Computed values

[r²SCAN] tetragonal Mg6Zn2CN (P4/mmm, tetragonal), -1.6% equibiaxial strain in (100): calculated E_g = 0.0 eV
[GGA-PBE] orthorhombic LiAlSn2O6 (lithium aluminum tin oxide) (Pmm2, orthorhombic): calculated E_g = 0.0 eV
[GGA-PBE] tetragonal MgIn2O4 (magnesium indium oxide) (I4/mmm, tetragonal), fixed MgLa2O4 cell: calculated E_g = 0.0 eV
[DFT-LDA] rhombohedral Li2TaNbS6 (lithium tantalum niobium sulfide) (R3, rhombohedral): calculated E_g = 0.8 eV